Calculated properties

compound & space group & system & theory & remark & result \\
\hline
amorphous Ga$_{2}$O$_{3}$ & - & O atom (neighbours Ga at 1.83 Å (which has 5 O), Ga at 1.89 Å (4 O), Ga at 1.94 Å (5 O); 3.16 Å from the defect) at an O vacancy holding one H (charge +1; as H on metal; the missing O was bonded to 3 Ga; nearest metals Ga at 1.7 Å, Ga at 2.1 Å, Ga at 2.3 Å, Ga at 3.3 Å and Ga at 3.3 Å) & LAK ΔSCF on r²SCAN geometries & not checked against measurements; a learned potential made the glass; without the cell's charged background, about 0.2 eV higher per unit of positive charge & O 1s BE shift vs. mean O BE of the defect-free film -0.29 eV \\
o-Hf$_{0.5}$Zr$_{0.5}$O$_{2}$(100)/a-SiO$_{2}$ heterostructure & - & O atom (bonded to 2 Si at 1.61 to 1.62 Å with an angle of 132°; 2.2 Å from the defect's centre; 5.7 Å into the amorphous SiO2 from the other interface) at an O vacancy (charge 0; 5.8 Å into the amorphous SiO2 from the interface) in a stack & PBEsol ΔSCF on HSE06 geometries & atoms' shifts narrowly missed their lab check; one small model of the interface; the alloy is an ordered stand-in; includes this model's interface dipole & O 1s core-level binding energy shift, referenced to the mean line inside orthorhombic Hf$_{0.5}$Zr$_{0.5}$O$_{2}$ without the defect 1.60 eV; initial-state component of the O 1s BE shift with respect to the mean line in undefected orthorhombic Hf$_{0.5}$Zr$_{0.5}$O$_{2}$ 0.07 eV; final-state part of the O 1s CLS vs. the mean line in the interior of defect-free o-Hf$_{0.5}$Zr$_{0.5}$O$_{2}$ 1.53 eV \\
alpha-aluminium oxide & R-3c & vacancy–La defect pair (v$_{\mathrm{O}}$–La$_{\mathrm{Al}}$), charge +2, atom: O with 5 Al at 1.90 to 2.21 Å, 2.0 Å from the defect & HSE06 ΔSCF on r²SCAN geometries & such values missed their lab check & O 1s XPS chemical shift relative to the defect-free host 1.22 eV \\
bare Mo(110) & - & O atom (bonded to C; one of 2 alike) of intact adsorbed dicobalt hexacarbonyl tert-butylacetylene, coverage 0.65 per nm² & r²SCAN ΔSCF on r²SCAN+rVV10 geometries & not checked against measurements; partly dissociated, with a bond stretched by over 18%; a charge-transfer final state, so the main line may lie higher & ΔE$_{B}$(O 1s) + Φ(adsorbate-free surface), relative to gaseous Co2(CO)6(HC≡CtBu), O bonded to C -2.25 eV; final-state (screening) part of the O 1s shift (relative to O bonded to C in gaseous CCTBA, after adding the adsorbate-free surface's work function) -2.04 eV \\
SiO2 on Si(001) (model 3) & - & O atom (bonded to 2 Si at 1.61 to 1.67 Å with an angle of 134°; 3.0 Å from the defect's centre; 1.4 Å into the amorphous SiO2 from the interface) at a Si dangling bond (backed by three Si, a centre of the Pb family) with B in place of the Si (charge -1; spin moment 1 μB; 1.1 Å into the Si from the interface) in a stack & HSE06 ΔSCF & atoms' shifts narrowly missed their lab check; one small model of the interface; the mean of any spin-split line & O 1s binding energy shift with respect to the same atom without the defect -0.63 eV \\
a-InZnO (In:Zn = 1:5) & - & O atom (of a hydroxyl; neighbours Zn at 2.04 Å (which has 4 O), Zn at 2.05 Å (4 O), In at 2.14 Å (5 O); H at 0.979 Å; 0.98 Å from the defect) at interstitial H (charge +1; as a hydroxyl; nearest metals In at 2.5 Å, Zn at 2.5 Å, Zn at 2.6 Å, Zn at 2.8 Å and Zn at 2.8 Å) & LAK ΔSCF on r²SCAN geometries & a learned potential made the glass; includes a lasting rearrangement of the glass; without the cell's charged background, about 0.2 eV higher per unit of positive charge & O 1s BE shift vs. mean O BE of the defect-free film 1.95 eV \\
amorphous Ga-Zn oxide (Ga:Zn = 2:1) & - & O atom (neighbours Ga at 1.84 Å (which has 4 O), Ga at 1.90 Å (4 O), Ga at 1.93 Å (4 O); 2.56 Å from the defect) at an O vacancy holding one H (charge +1; as H on metal; the missing O was bonded to 2 Ga and 1 Zn; nearest metals Ga at 1.9 Å, Zn at 2.0 Å, Ga at 2.5 Å, Ga at 2.5 Å and Zn at 3.5 Å) & r²SCAN ΔSCF & not checked against measurements; a learned potential made the glass; includes a lasting rearrangement of the glass; without the cell's charged background, about 0.2 eV higher per unit of positive charge & O 1s BE shift vs. mean O BE of the defect-free film 0.99 eV \\
a-GaZnO (Ga:Zn = 1:5) & - & O atom (of a hydroxyl; neighbours Zn at 1.98 Å (which has 4 O), Ga at 2.04 Å (5 O); H at 0.970 Å; 0.97 Å from the defect) at interstitial H (charge -1; as a hydroxyl; nearest metals Zn at 2.4 Å, Zn at 2.4 Å, Zn at 2.5 Å, Ga at 2.6 Å and Zn at 2.8 Å) & HSE06 ΔSCF on r²SCAN geometries & a learned potential made the glass; metals trap two of the electrons, and in HSE06 such forms are almost never as stable as charge +1; without the cell's charged background, about 0.2 eV higher per unit of positive charge & O 1s BE shift vs. mean O BE of the defect-free film 1.02 eV \\
a-GaZnO (Ga:Zn = 1:1) & - & O atom (neighbours Ga at 1.80 Å (which has 4 O), Ga at 1.89 Å (5 O), Zn at 1.99 Å (5 O); 2.7 Å from the defect) at interstitial H (charge -1; as H on metal; nearest metals Ga at 1.6 Å, Ga at 2.5 Å, Zn at 2.7 Å, Ga at 2.8 Å and Zn at 3.0 Å) & HSE06 ΔSCF on r²SCAN geometries & not checked against measurements; a learned potential made the glass; usually not the lowest form at this charge; includes a lasting rearrangement of the glass; without the cell's charged background, about 0.2 eV higher per unit of positive charge & O 1s BE shift vs. mean O BE of the defect-free film -0.73 eV \\
cubic yttrium(III) oxide & Ia-3 & H–Ge defect pair (H$_{\mathrm{i}}$–Ge$_{\mathrm{Y}}$), charge 0, on the Y site with 6 O at 2.28 Å, atom: O with 3 Y at 2.14 to 2.25 Å, 2.7 Å from the defect & HSE06 ΔSCF on r²SCAN geometries & such values missed their lab check & O 1s XPS chemical shift relative to the defect-free host -0.72 eV \\
a-InZnO (In:Zn = 2:1) & - & O atom (neighbours In at 2.04 Å (which has 5 O), In at 2.10 Å (5 O), In at 2.20 Å (5 O); 2.56 Å from the defect) at an O vacancy holding one H (charge +1; as H on metal; the missing O was bonded to 3 In and 1 Zn; nearest metals In at 2.3 Å, In at 2.4 Å, In at 2.4 Å, Zn at 2.7 Å and In at 2.9 Å) & r²SCAN ΔSCF & not checked against measurements; a learned potential made the glass; the structure isn't a minimum in HSE06; includes a lasting rearrangement of the glass; without the cell's charged background, about 0.2 eV higher per unit of positive charge & O 1s BE shift vs. mean O BE of the defect-free film -0.33 eV \\
amorphous Al$_{2}$O$_{3}$ film on amorphous InGaZnO$_{4}$ & - & O atom (bonded to 1 Al at 1.76 Å, 1 Ga at 1.81 Å and 1 Zn at 2.04 Å; 4.7 Å from the defect's centre; 0.1 Å into the amorphous InGaZnO4 from the interface) at an O vacancy (charge 0; 0.2 Å into the amorphous InGaZnO4 from the interface) in a stack & r²SCAN ΔSCF on HSE06 geometries & atoms' shifts narrowly missed their lab check; one small model of the interface & O 1s binding energy shift relative to the average inside the defect-free amorphous InGaZnO$_{4}$ 0.42 eV \\
a-InGaO (In:Ga = 1:5) & - & O atom (neighbours Ga at 1.93 Å (which has 4 O), Ga at 1.96 Å (4 O), Ga at 2.00 Å (5 O); 1.98 Å from the defect) at an O vacancy (charge +2; the missing O was bonded to 3 Ga; nearest metals Ga at 1.8 Å, Ga at 2.0 Å, Ga at 2.3 Å, Ga at 2.5 Å and Ga at 3.2 Å) & LAK ΔSCF on r²SCAN geometries & not checked against measurements; a learned potential made the glass; includes a lasting rearrangement of the glass; without the cell's charged background, about 0.2 eV higher per unit of positive charge & O 1s BE shift vs. mean O BE of the defect-free film 0.40 eV \\
cubic indium sesquioxide & - & W–Al defect pair (W$_{\mathrm{In}}$–Al$_{\mathrm{In}}$), charge +3, on the In site with 6 O at 2.13 to 2.23 Å, atom: O with 1 Al at 2.00 Å, 1 W at 2.09 Å, 2 In at 2.33 to 2.40 Å and 1 O at 2.55 Å, 2.0 Å from the defect & r²SCAN ΔSCF & such values missed their lab check & O 1s XPS chemical shift relative to the defect-free host 1.36 eV; initial-state O 1s binding-energy shift with respect to the pristine crystal 1.33 eV; final-state contribution to the O 1s core-level shift relative to the perfect crystal 0.03 eV \\
monoclinic hafnium dioxide & - & Cu–Sr defect pair (Cu$_{\mathrm{i}}$–Sr$_{\mathrm{Hf}}$), charge +1, atom: O with 1 Cu at 1.83 Å, 2 Hf at 2.07 to 2.25 Å and 1 Sr at 2.37 Å, 1.8 Å from the defect & r²SCAN ΔSCF & such values missed their lab check & oxygen 1s core-electron binding energy minus its value at the same site in the defect-free lattice 0.57 eV; O 1s core-level binding energy shift relative to the average over O sites in the perfect crystal 0.33 eV; initial-state O 1s binding-energy shift with respect to the corresponding site in the pristine crystal 1.08 eV; final-state contribution to the O 1s core-level shift relative to the same site in the perfect crystal -0.51 eV \\
baddeleyite (zirconium oxide) & - & vacancy–Hf defect pair (v$_{\mathrm{O}}$–Hf$_{\mathrm{Zr}}$), charge +2, on the O site with 3 Zr at 2.05 to 2.16 Å, atom: O with 3 Zr at 2.10 to 2.42 Å and 1 Hf at 2.13 Å, 2.1 Å from the defect & HSE06 ΔSCF on r²SCAN geometries & such values missed their lab check & oxygen 1s core-electron binding energy minus its value at the same site in the defect-free lattice 0.83 eV; O 1s core-level binding energy shift relative to the average over O sites in the perfect crystal 1.08 eV \\
a-GaZnO (Ga:Zn = 1:2) & - & O atom (neighbours Ga at 1.81 Å (which has 3 O), Ga at 1.85 Å (4 O), Zn at 1.92 Å (3 O); 2.54 Å from the defect) at an O vacancy (charge 0; the missing O was bonded to 3 Ga and 1 Zn; nearest metals Ga at 1.6 Å, Ga at 1.7 Å, Ga at 2.1 Å, Zn at 2.4 Å and Ga at 3.1 Å) & LAK ΔSCF on r²SCAN geometries & not checked against measurements; a learned potential made the glass & O 1s BE shift vs. mean O BE of the defect-free film 0.90 eV \\
amorphous SiO$_{2}$ film on amorphous InGaZnO$_{4}$ & - & O atom (bonded to 2 Ga at 1.82 to 1.88 Å and 1 Zn at 1.94 Å; 2.8 Å from the defect's centre; 5.6 Å into the amorphous InGaZnO4 from the interface) at an O vacancy with added F (charge +1; 6.4 Å into the amorphous InGaZnO4 from the interface) in a stack & r²SCAN ΔSCF on HSE06 geometries & atoms' shifts narrowly missed their lab check; one small model of the interface & O 1s binding energy shift relative to the average inside the defect-free amorphous InGaZnO$_{4}$ 0.98 eV \\
In-Ga-Zn oxide (amorphous, 10:1:1 metal atomic ratio) & - & O atom (of a hydroxyl; neighbours In at 2.16 Å (which has 6 O), In at 2.22 Å (5 O), In at 2.46 Å (6 O); H at 0.970 Å; 0.97 Å from the defect) at interstitial H (charge +1; as a hydroxyl; nearest metals In at 2.5 Å, In at 2.6 Å, In at 2.6 Å, In at 2.8 Å and In at 3.1 Å) & r²SCAN ΔSCF & a learned potential made the glass; includes a lasting rearrangement of the glass; without the cell's charged background, about 0.2 eV higher per unit of positive charge & O 1s BE shift vs. mean O BE of the defect-free film 1.60 eV \\
amorphous InGaZnO$_{4}$ & - & O atom (of a hydroxyl; neighbours Zn at 2.03 Å (which has 4 O), Zn at 2.07 Å (5 O), In at 2.35 Å (6 O); H at 0.970 Å; 0.97 Å from the defect) at interstitial H (charge +1; as a hydroxyl; nearest metals In at 2.5 Å, Zn at 2.5 Å, Zn at 2.5 Å, Ga at 2.8 Å and Zn at 3.1 Å) & r²SCAN ΔSCF & a learned potential made the glass; without the cell's charged background, about 0.2 eV higher per unit of positive charge & O 1s BE shift vs. mean O BE of the defect-free film 2.08 eV \\
In-Ga-Zn oxide (amorphous, 3:1:2 metal atomic ratio) & - & O atom (of a hydroxyl; neighbours Ga at 1.89 Å (which has 5 O), In at 2.27 Å (5 O); H at 0.973 Å; 0.97 Å from the defect) at interstitial H (charge -1; as a hydroxyl; nearest metals Ga at 2.4 Å, Ga at 2.5 Å, In at 2.6 Å, In at 2.7 Å and Zn at 3.2 Å) & HSE06 ΔSCF on r²SCAN geometries & a learned potential made the glass; it may ionize in a larger cell; metals trap two of the electrons, and in HSE06 such forms are almost never as stable as charge +1; without the cell's charged background, about 0.2 eV higher per unit of positive charge & O 1s BE shift vs. mean O BE of the defect-free film 1.44 eV \\
low quartz (silicon dioxide) & - & Li–C defect pair (Li$_{\mathrm{i}}$–C$_{\mathrm{O}}$), charge -1, atom: O with 1 Si at 1.55 Å and 1 Li at 1.76 Å, 1.8 Å from the defect & r²SCAN ΔSCF & such values missed their lab check & O 1s XPS chemical shift relative to the defect-free host -3.94 eV; initial-state O 1s binding-energy shift with respect to the pristine crystal -3.59 eV; final-state contribution to the O 1s core-level shift relative to the perfect crystal -0.35 eV \\
a-HfO$_{2}$ on monolayer WS$_{2}$ & - & O atom (bonded to 3 Hf at 2.07 to 2.23 Å; 0.0 Å from the defect's centre; 1.6 Å into the amorphous HfO2 from the interface) at an O dangling bond (backed by three Hf) (charge -1; 1.6 Å into the amorphous HfO2 from the interface) in a stack & HSE06 ΔSCF on HSE06+D3(BJ) geometries & atoms' shifts narrowly missed their lab check; one small model of the interface & O 1s binding energy shift with respect to the same atom without the defect -2.46 eV \\
monoclinic HfO2(001) between Ti3AlC(001) electrodes & - & O atom (bonded to 2 Hf at 2.02 to 2.05 Å and 1 Y at 2.27 Å; bonded to the added Y; 4.8 Å into the monoclinic HfO2(001) from the electrode's outer plane) at Y on Hf's site (2.9 Å into the monoclinic HfO2(001) from the electrode's outer plane) in a stack & PBEsol ΔSCF on r²SCAN geometries & atoms' shifts narrowly missed their lab check; one small model of the interface; the stack's own moments are left out & O 1s binding energy shift with respect to the same atom without the defect -0.26 eV; O 1s core-level shift in the initial-state approximation, with respect to the same atom in the absence of the defect -0.33 eV; core-hole screening contribution to the O 1s shift with respect to the same atom in the absence of the defect 0.07 eV \\